First-principles data

- TaNbS₅ (space group P1, #1): MACE-MPA-0+D3(BJ) (machine-learned potential) VRH shear modulus G 22.86 GPa, Young's modulus (Voigt–Reuss–Hill average) 59.87 GPa, Poisson's ratio (Hill) 0.310, v_L (polycrystal) 4.172 km s⁻¹, S-wave velocity of the polycrystalline material 2.191 km s⁻¹, elastic Debye temperature θ_D 261.8 K
- In₂AlP₃ (space group I-4m2, #119), same cell size and shape as In₂AlAs₃: DFT-PBEsol VRH shear modulus G 34.16 GPa, Young's modulus (Voigt–Reuss–Hill average) 81.02 GPa, C11 94.16 GPa, C12 8.96 GPa, C13 26.62 GPa
- SrCa₂F₆ (space group I4/mmm, #139): r²SCAN+D3(BJ) VRH shear modulus G 40.73 GPa, Young's modulus (Voigt–Reuss–Hill average) 105.5 GPa, C11 135.9 GPa, C12 68.51 GPa, C13 50.76 GPa
- rock-salt magnesium selenide: PET-OMAD-S (machine-learned potential) VRH shear modulus G 42.32 GPa, Young's modulus (Voigt–Reuss–Hill average) 103.8 GPa, C11 124.7 GPa, C12 32.38 GPa, C44 39.93 GPa, Poisson's ratio (Hill) 0.226
- ordered HgS₀.₅Se₀.₅ (space group P-4m2, #115), same cell size and shape as Cd₂SSe: DFT-PBEsol VRH shear modulus G 10.90 GPa, Young's modulus (Voigt–Reuss–Hill average) 31.01 GPa, C11 89.70 GPa, C12 48.71 GPa, C13 62.63 GPa, C33 75.34 GPa
- Ge₂TiZrO₆ (space group P4/mmm, #123): SevenNet-l3i5 (machine-learned potential) VRH shear modulus G 61.62 GPa, Young's modulus (Voigt–Reuss–Hill average) 164.8 GPa, C11 258.6 GPa, C12 161.0 GPa, C13 94.91 GPa, C33 297.1 GPa
- Au₃Al (space group Pm-3m, #221), same cell size and shape as Au₃Mg: PET-OMAD-S (machine-learned potential) VRH shear modulus G 8.35 GPa, Young's modulus (Voigt–Reuss–Hill average) 24.55 GPa, C11 144.8 GPa, C12 130.5 GPa, C44 9.29 GPa, Poisson's ratio (Hill) 0.470
- CoCuSi₂ (space group Pmc2₁, #26): MACE-MPA-0 (machine-learned potential) VRH shear modulus G 56.84 GPa, Young's modulus (Voigt–Reuss–Hill average) 150.3 GPa
- TiTaCo₆ (space group P4/mmm, #123): SevenNet-l3i5 (machine-learned potential) VRH shear modulus G 61.90 GPa, Young's modulus (Voigt–Reuss–Hill average) 167.2 GPa, C11 240.2 GPa, C12 162.8 GPa, C13 161.4 GPa, C33 232.7 GPa
- Ba2OI2 (space group Cmmm): MACE-MPA-0+D3(BJ) (machine-learned potential) VRH shear modulus G 9.52 GPa, Young's modulus (Voigt–Reuss–Hill average) 24.46 GPa
- PtS2 (space group P-3m1): PBE+D3(BJ) VRH shear modulus G 50.37 GPa, Young's modulus (Voigt–Reuss–Hill average) 119.5 GPa, C11 230.5 GPa, C12 64.86 GPa, C13 32.99 GPa, C33 42.51 GPa
- In₂Ga₂NSb₃ (space group R3m, #160): MACE-MPA-0 (machine-learned potential) VRH shear modulus G 18.53 GPa, Young's modulus (Voigt–Reuss–Hill average) 49.48 GPa, C11 76.01 GPa, C12 34.84 GPa, C13 33.49 GPa, C33 98.28 GPa